Computed values

InNbB2O6 (Pmn2_1) / r2SCAN meta-GGA / formation energy: -2.4 eV per atom
Li3Y2NpTe6 (C2/m) / r²SCAN+rVV10 / formation energy: -1.4 eV per atom
Ta2Fe (I4/mmm) / r2SCAN meta-GGA / formation energy: 0.0 eV per atom
Ir2GaAl (P4/mmm) / r2SCAN meta-GGA / formation energy: -0.7 eV per atom
Mg11Mn2O13 (Immm) / r²SCAN+U / formation energy: -2.9 eV per atom
CaLaRhGe2 (C2/m) / r2SCAN meta-GGA / formation energy: -0.8 eV per atom
Mn7SbO8(AsO4) (Imma) / r²SCAN+U / formation energy: -1.9 eV per atom
C14 MgCo2 / r2SCAN meta-GGA / formation energy: 0.0 eV per atom
Cs3K2YF9 (P-3m1) / r2SCAN meta-GGA / formation energy: -3.1 eV per atom
C7H5Br2NO (P2_12_12_1) / r²SCAN+rVV10 / formation energy: -0.1 eV per atom
Cs3Bi3USe8 (R-3m) / r²SCAN+rVV10 / formation energy: -1.1 eV per atom
Y3Ge2S (Immm) / r2SCAN meta-GGA / formation energy: -1.4 eV per atom
Pd4CuAl3 (P4/mmm) / r2SCAN meta-GGA / formation energy: -0.8 eV per atom
CaTa3S6 (P6_3/mcm) / r2SCAN meta-GGA / formation energy: -1.5 eV per atom
Hf2RhPd5 (Pbam) / r2SCAN meta-GGA / formation energy: -0.9 eV per atom
(NH4)2PtBr6 (Fm-3m) / r²SCAN+rVV10 / formation energy: -0.6 eV per atom